DFT results

1. Ni2BiS in Pmma: r2SCAN+rVV10 E_form -0.25 eV/atom
2. (0001)-oriented KAg surface in R-3m: r2SCAN+rVV10 WF 2.18 eV